NiSbO4 in I41md, No. 109
functional: MACE-MPA-0 (machine-learned potential)
remark: without LO-TO splitting
top optical phonon: 732 cm-1